ordered PtSe1.5Te0.5, neutral Te_Pt center (next to 6 Se) in a sheet, supercell size: 24 atoms, reference: pure elements; PET-OMAD-S (machine-learned potential); formation enthalpy 1.42 eV
PtCuAl4 (space group I422), neutral v_Cu center, supercell size: 24 atoms, reference: pure elements; SevenNet-0 (machine-learned potential); formation enthalpy 0.45 eV
Ga2AlP2As (space group P3m1), neutral P_As center, supercell size: 24 atoms, reference: pure elements; DFT-LDA; formation enthalpy -0.32 eV
ordered Si0.5Ge0.5O2 (space group Cmmm), neutral v_Ge center, supercell size: 24 atoms, reference: pure elements; SevenNet-0 (machine-learned potential); formation enthalpy 10.92 eV
ScInGa2O6 (space group R3), neutral Sc_In center, supercell size: 40 atoms, reference: pure elements; revPBE (remark: doubtful: it includes the strain energy of another functional's geometry); formation enthalpy -5.11 eV
Li2AgIn (space group F-43m), neutral v_Ag center, supercell size: 32 atoms, reference: pure elements; rev-vdW-DF2 (remark: doubtful: it includes the strain energy of another functional's geometry); formation enthalpy 1.13 eV
NbWS2Se2 (space group P-6m2), neutral v_W center, supercell size: 24 atoms, reference: pure elements; DFT (PBE) (remark: doubtful: it includes the strain energy of another functional's geometry); formation enthalpy 5.79 eV
YB6 (yttrium hexaboride) (space group Pm-3m), neutral v_Y center, 28-atom cell, Y-rich growth conditions; SCAN (remark: doubtful: it includes the strain energy of another functional's geometry); formation enthalpy 2.94 eV
PdNiGe (space group P4/nmm), neutral Ni_Ge center, supercell size: 24 atoms, reference: pure elements; DFT (PBEsol); formation enthalpy 2.30 eV
ordered VS1.5Te0.5 (space group P3m1), neutral S_Te center, supercell size: 24 atoms, reference: pure elements; DFT-LDA (remark: doubtful: it includes the strain energy of another functional's geometry); formation enthalpy -1.57 eV
Nb2MoSi6 (space group C222), neutral v_Mo center, supercell size: 36 atoms, reference: pure elements; rSCAN (remark: doubtful: it includes the strain energy of another functional's geometry); formation enthalpy 3.66 eV
HfSn3O8 (space group Pmmm), neutral v_Sn center (site 3 of 3), supercell size: 24 atoms, reference: pure elements; revTPSS (remark: doubtful: it includes the strain energy of another functional's geometry); formation enthalpy 12.84 eV
TiMo3N4 (space group P-6m2), neutral v_Ti center, supercell size: 32 atoms, reference: pure elements; DFT (PBEsol); formation enthalpy 3.66 eV
Pt5InP (space group P4/mmm), neutral Pt vacancy (12-fold site), 28-atom cell, from the pure elements; MACE-MPA-0 (machine-learned potential); formation enthalpy 0.76 eV
Si4GeC3 (space group P-43m), neutral v_C center, supercell size: 32 atoms, reference: pure elements; MACE-MPA-0 (machine-learned potential); formation enthalpy 0.05 eV
ordered W0.5Mo0.5S2 (space group P-3m1), neutral S_i center, supercell size: 48 atoms, reference: pure elements; PBE+D3(BJ); formation enthalpy 2.27 eV